Computed values

1. (100) NaYZnN2 surface [I4mm], thickness t = 3.5 Å: DFT-PBE mean nearest-neighbor separation 1.959 angstrom, geometric slab thickness excluding atomic radii 3.102 angstrom, minimum distance between any two atoms 1.800 angstrom
2. zirconium triselenide [P21/m], 2D sheet, 2-layer: PBE+D3(BJ) mean nearest-neighbor separation 2.567 angstrom, vertical distance between the top and bottom atoms 15.49 angstrom, average layer-to-layer distance 9.262 angstrom
3. vaesite (nickel disulfide), (001) surface plane, thickness t = 5.5 Å: DFT-PBEsol mean nearest-neighbor separation 2.161 angstrom, geometric slab thickness excluding atomic radii 4.052 angstrom, minimum distance between any two atoms 2.116 angstrom
4. HfSSe [C2/m], 2D sheet, 1 ML: r2SCAN+D3(BJ) mean nearest-neighbor separation 2.574 angstrom, vertical distance between the top and bottom atoms 3.171 angstrom, length of lattice vector a 3.691 angstrom, lattice constant b 6.380 angstrom
5. (110) ordered Hf0.5Ti0.5Si surface [Pmc21], thickness t = 9.0 Å: DFT-PBEsol mean nearest-neighbor separation 2.487 angstrom, geometric slab thickness excluding atomic radii 7.727 angstrom, minimum distance between any two atoms 2.350 angstrom
6. CoCu3 [R-3m], (11-20) surface, 6.2 Å film: DFT-PBEsol mean nearest-neighbor separation 2.405 angstrom, geometric slab thickness excluding atomic radii 4.927 angstrom, minimum distance between any two atoms 2.254 angstrom
7. (010) ordered AlP0.25As0.75 surface [Cm], thickness t = 10.0 Å: DFT-PBE mean nearest-neighbor separation 2.412 angstrom, geometric slab thickness excluding atomic radii 8.557 angstrom, minimum distance between any two atoms 2.335 angstrom
8. (11-20) CdHgSSe surface [R3m], thickness t = 6.5 Å: DFT-PBE mean nearest-neighbor separation 2.557 angstrom, geometric slab thickness excluding atomic radii 4.802 angstrom, minimum distance between any two atoms 2.486 angstrom
9. (010) HfTa3 surface [Cmmm], thickness t = 7.1 Å: DFT-PBEsol mean nearest-neighbor separation 2.817 angstrom, geometric slab thickness excluding atomic radii 4.987 angstrom, minimum distance between any two atoms 2.750 angstrom
10. (11-20) Fe3Ge2 surface [P-6m2], thickness t = 5.9 Å: DFT-PBEsol mean nearest-neighbor separation 2.357 angstrom, geometric slab thickness excluding atomic radii 4.411 angstrom, minimum distance between any two atoms 2.289 angstrom
11. (110) HfVB2 surface [Pmn21], thickness t = 8.2 Å: DFT-PBEsol mean nearest-neighbor separation 2.019 angstrom, geometric slab thickness excluding atomic radii 7.440 angstrom, minimum distance between any two atoms 1.771 angstrom
12. (101) PtSi4 surface [P4/nbm], thickness t = 3.6 Å: DFT-PBE mean nearest-neighbor separation 2.350 angstrom, geometric slab thickness excluding atomic radii 2.718 angstrom, minimum distance between any two atoms 2.342 angstrom
13. (111) fluorite-type nickel disilicide surface, thickness t = 18.7 Å: DFT-PBEsol mean nearest-neighbor separation 2.317 angstrom, geometric slab thickness excluding atomic radii 16.87 angstrom, minimum distance between any two atoms 2.289 angstrom
14. (0001) MoSn2 surface [P6222], thickness t = 7.4 Å: DFT (LDA) mean nearest-neighbor separation 2.774 angstrom, geometric slab thickness excluding atomic radii 5.144 angstrom, minimum distance between any two atoms 2.668 angstrom
15. (010) VTiO4 surface [Cmmm], thickness t = 9.8 Å: DFT-PBEsol mean nearest-neighbor separation 1.875 angstrom, geometric slab thickness excluding atomic radii 8.871 angstrom, minimum distance between any two atoms 1.782 angstrom
16. (11-20) PdCoO2 delafossite surface, thickness t = 5.7 Å: DFT-PBE mean nearest-neighbor separation 1.892 angstrom, geometric slab thickness excluding atomic radii 4.257 angstrom, minimum distance between any two atoms 1.842 angstrom
17. AgIn, (100) surface slab, about 7 Å thick, orientation given in the ordered crystal's axes, with tin in place of the outermost indium: DFT-PBE mean nearest-neighbor separation 2.944 angstrom, vertical distance between the top and bottom atoms 5.197 angstrom, distance from a substituted site to the nearest host atom in the film 3.001 angstrom
18. NaNbO3 [R3c], (11-20) surface, 5.4 Å film: DFT (LDA) mean nearest-neighbor separation 1.951 angstrom, geometric slab thickness excluding atomic radii 4.121 angstrom, minimum distance between any two atoms 1.776 angstrom
19. (10-11) GeSb2Se2Te2 surface [R-3m], thickness t = 11.0 Å: DFT-PBEsol mean nearest-neighbor separation 2.713 angstrom, geometric slab thickness excluding atomic radii 11.03 angstrom, minimum distance between any two atoms 2.509 angstrom
20. (010) Ti2Nb3CN4 surface [Immm], thickness t = 8.6 Å: DFT-PBEsol mean nearest-neighbor separation 2.103 angstrom, geometric slab thickness excluding atomic radii 6.878 angstrom, minimum distance between any two atoms 2.000 angstrom
21. (110) Zr2CN surface [P4/mmm], thickness t = 4.7 Å: DFT-PBE mean nearest-neighbor separation 2.214 angstrom, geometric slab thickness excluding atomic radii 2.330 angstrom, minimum distance between any two atoms 2.179 angstrom
22. Ge3S5Se, sheet: DFT-PBE mean nearest-neighbor separation 2.439 angstrom, vertical distance between the top and bottom atoms 2.936 angstrom, length of lattice vector a 6.020 angstrom, mean Ge–neighbor distance (6 nearest neighbors) 2.456 angstrom
23. (10-11) scandium oxide surface [R-3c], thickness t = 8.8 Å: DFT-PBEsol mean nearest-neighbor separation 1.990 angstrom, geometric slab thickness excluding atomic radii 8.156 angstrom, minimum distance between any two atoms 1.925 angstrom
24. (010) Fe2GeS2Se surface [Pc], thickness t = 16.9 Å: DFT-PBEsol (remark: doubtful) mean nearest-neighbor separation 2.206 angstrom, geometric slab thickness excluding atomic radii 15.95 angstrom, minimum distance between any two atoms 2.099 angstrom
25. bcc Fe [Im-3m], (001) surface, 7.1 Å film: DFT-PBE mean nearest-neighbor separation 2.444 angstrom, geometric slab thickness excluding atomic radii 5.693 angstrom, minimum distance between any two atoms 2.435 angstrom
26. rock-salt LaSe [Fm-3m], (110) surface, 12.8 Å film: DFT-r2SCAN mean nearest-neighbor separation 2.993 angstrom, geometric slab thickness excluding atomic radii 10.90 angstrom, minimum distance between any two atoms 2.909 angstrom
27. (001) BaFe2Se3 surface [Pnma], thickness t = 8.9 Å: DFT-PBEsol (remark: not the ground state) mean nearest-neighbor separation 2.452 angstrom, geometric slab thickness excluding atomic radii 9.234 angstrom, minimum distance between any two atoms 2.240 angstrom
28. (001) scheelite strontium tungstate surface [I41/a], thickness t = 8.9 Å: DFT-PBEsol mean nearest-neighbor separation 1.907 angstrom, geometric slab thickness excluding atomic radii 7.736 angstrom, minimum distance between any two atoms 1.762 angstrom
29. MoSSe [Pm], 2D sheet, 2-layer: PBE+D3(BJ) mean nearest-neighbor separation 2.443 angstrom, vertical distance between the top and bottom atoms 9.520 angstrom, average layer-to-layer distance 6.175 angstrom
30. HfVS4 [P2/m], sheet, 2 layers: PBE+D3(BJ) mean nearest-neighbor separation 2.414 angstrom, vertical distance between the top and bottom atoms 8.611 angstrom, average layer-to-layer distance 5.620 angstrom
31. (010) TiTaSiGe surface [Cm], thickness t = 3.6 Å: DFT-PBE mean nearest-neighbor separation 2.576 angstrom, geometric slab thickness excluding atomic radii 2.183 angstrom, minimum distance between any two atoms 2.565 angstrom
32. (001) Ru3Ga4 surface [C2/m], thickness t = 14.3 Å: DFT-PBEsol mean nearest-neighbor separation 2.488 angstrom, geometric slab thickness excluding atomic radii 12.64 angstrom, minimum distance between any two atoms 2.431 angstrom